Computed values

| Formula | Space group | Method | Wavenumber of the lowest-lying optical phonon at the Brillouin zone centre (negative if imaginary) [cm^-1] |
|---|---|---|---|
| HfRuIrSi2 | I-4m2 | MACE-MPA-0 (machine-learned potential) | 17.53 |
| KTlPb₂Br₆ | R3 | MACE-MPA-0 (machine-learned potential) | 32.02 |